{"compound": "Sm2PmK3Se6", "space_group": "C2/m", "method": "r²SCAN+rVV10", "electron mass (along b) [m_e]": 0.46, "electron mass (along a) [m_e]": 0.46, "electron mass (normal to the ab plane) [m_e]": 0.72}